Calculated properties

With r²SCAN, we obtain for LiEuSiO4 (space group #14) a magnetization of 0.81 T.
Calculations on VMo2Se2S4 (space group #156) with r2SCAN+rVV10 yield a magnetization of 0.067 T.
Calculations on Tl2MgRh3F12 (space group R-3m) with r²SCAN yield a magnetization of 0.041 T and a spin polarization ratio at the Fermi level of 100 %.
Calculations on Ba6As2PS (space group P21/c) with r2SCAN+rVV10 yield a magnetization of 0.030 T and a spin polarization ratio at the Fermi level of 89 %.
Calculations on BaY2Mg9 (space group #166) with r²SCAN yield a magnetization of 0.016 T and a spin polarization ratio at the Fermi level of 8 %.
Calculations on CsK2TiF6 (space group #14) with r2SCAN+U yield a magnetization of 0.062 T.
Calculations on Sc3Zr3FeBi2 (space group #189) with r²SCAN yield a magnetization of 0.17 T and a spin polarization ratio at the Fermi level of 26 %.
Calculations on RbPbCu2F8 (space group #82) with r²SCAN yield a magnetization of 0.068 T and a spin polarization ratio at the Fermi level of 100 %.